a mean-field microkinetic model on r²SCAN+rVV10//rev-vdW-DF2 (worse than guessing on published processes) predicts that thermal ALD growth of molybdenum on the Mo(110) surface from sequential pulses of Mo((CH3)3CN)2(N(CH3)2)2 and then H2O (doses: 10 Pa for 2 s then 100 Pa for 10 s, with 5 s purges) (remark: this model missed its lab check; the model has no sink for the precursor's carbon, so any that stays limits growth; saturation is unsure, as dense layers rebuild the surface; no growth of Mo, with solid MoO2 favoured; that may be false, as this functional puts deposition too far uphill) has a net growth per cycle of molybdenum at a deposition temperature of 200 °C of 0.00 atoms/nm².